Computed values

## BaSrIn2Sn2H2 (space group Pm), 1 + 1 superlattice
SevenNet-l3i5 (machine-learned potential) results
bulk modulus K: 32 GPa